Calculated properties

HSEsol run on ScAlN2 (P4/mmm), (110) surface plane, slab thickness = 8.6 Å finished: ionization energy = 4.32 eV
DFT (r2SCAN) run on ScSb3Se2Te4, two-dimensional crystal (remark: doubtful) finished: ionization energy = 4.99 eV
DFT-PBEsol run on CdO, thin film exposing the (110) face, thickness ≈ 9 Å finished: ionization energy = 5.76 eV
DFT (r2SCAN) run on w-AlN, (10-10) surface plane, slab thickness = 10.8 Å finished: ionization energy = 5.86 eV; vs experimental value: AlN (P63mc): ionisation energy = 9.5 eV (air-exposed epitaxial film, unchanged after sputter and anneal, synchrotron ARUPS)
DFT-PBEsol run on InGaSb2 (P3m1), (11-20) surface plane, slab thickness = 8.9 Å finished: ionization energy = 4.80 eV
DFT-PBE run on La4Y2O9 (C2/m), (100) surface plane, slab thickness = 13.5 Å finished: ionization energy = 3.76 eV
PBE+D3 run on Al2SeS, neutral Se vacancy in a sheet, 36-atom cell (remark: doubtful) finished: ionization energy = 5.59 eV
DFT (LDA) run on wurtzite ZnTe (P63mc), (11-20) surface, 4.2 Å film finished: ionization energy = 5.76 eV; vs experimental value: ZnTe (cubic): ionisation energy = 5.76 eV (298 K, photoelectric threshold)
DFT-PBE run on reidite (ZrSiO4) (I41/a), (001) surface, 8.0 Å film finished: ionization energy = 7.37 eV
DFT (LDA) run on CdMgS2 (P3m1), (11-20) surface plane, slab thickness = 8.2 Å finished: ionization energy = 6.65 eV
DFT (r2SCAN) run on α-PbO2 (Pbcn), (100) surface, 7.6 Å film finished: ionization energy = 8.03 eV
WC run on GeSi5 (P3m1), (11-20) surface plane, H-terminated 7.8 Å slab finished: ionization energy = 4.68 eV
DFT (r2SCAN) run on CdZn2Se3 (P63mc), (10-10) surface plane, slab thickness = 10.6 Å finished: ionization energy = 5.81 eV
DFT-PBE run on galena (PbS) (Fm-3m), (001) surface plane, slab thickness = 15.1 Å finished: ionization energy = 4.40 eV; vs experimental value: PbS (Fm-3m): ionisation energy = 5 eV (photoemission threshold)
hybrid DFT (HSE06) run on BaBiO2Br (I4mm), (100) surface, 4.1 Å film finished: ionization energy = 6.27 eV
SCAN run on GeHfO4 (P63mc), (10-10) surface plane, slab thickness = 5.2 Å finished: ionization energy = 5.92 eV
HSE06@PBE run on SnPS3 (R-3), two-dimensional crystal, number of layers: 2 finished: ionization energy = 6.10 eV
DFT (r2SCAN) run on BaMgC2O6 (R-3m), (11-20) surface plane, slab thickness = 10.1 Å finished: ionization energy = 6.87 eV
DFT-PBEsol run on GaAlP2 (R3m), (11-20) surface plane, slab thickness = 5.8 Å finished: ionization energy = 5.56 eV
DFT-PBEsol run on Si2CGe (P3m1), (11-20) surface plane, slab thickness = 6.8 Å finished: ionization energy = 4.49 eV
DFT (LDA) run on YCrO3 (Pnma), (100) surface, 11.2 Å film (remark: not the ground state) finished: ionization energy = 4.41 eV
DFT-PBEsol run on GeSiO4 (Pmn21), (100) surface, 8.3 Å film finished: ionization energy = 6.88 eV
MS2 run on β-Si3N4 (P63/m), (0001) surface, 7.3 Å film finished: ionization energy = 5.86 eV
DFT-PBEsol run on Rb2ClI (P4/mmm), (110) surface plane, slab thickness = 8.8 Å finished: ionization energy = 5.24 eV